DFT results

| Formula | Case | Theory | Remark | A_iso(²⁹Si) [MHz] | Anisotropic ²⁹Si hyperfine constant b (A∥ = a + 2b) [MHz] |
|---|---|---|---|---|---|
| Si | Au_Si center, charge +1, spin 1, about Cs symmetry, nucleus: Si with 4 Si at 2.35 to 2.36 Å, 5.95 Å from the atom with the most spin, mean of 2 alike | DFT-HSE06 | the ground state is unsure; the isotropic part lacks core polarization | -7.77 | -2.09 |